Within DFT (r2SCAN), the (10-10) surface of Zr5Si3N [P63/mcm] (ending in Si over Zr) is found to have a γ_surf of 2.03 J/m2.